At the r2SCAN+rVV10 level, the reaction AsH2C(CH3)3(g) → AsHC(CH3)3* + H* (dissociative adsorption) at two bonded surface atoms (bare Si and bare Si) on otherwise H-covered Si(110) (1.25 nm² cell) shows a TS distance between the As and Si atoms that become bonded of 2.42 angstrom, a TS distance between the H and Si atoms that become bonded of 2.07 angstrom, a R(As-H) in the transition-state geometry, bond broken of 1.66 angstrom and a lower bound on the magnitude of the imaginary frequency at the transition state of 696 cm-1.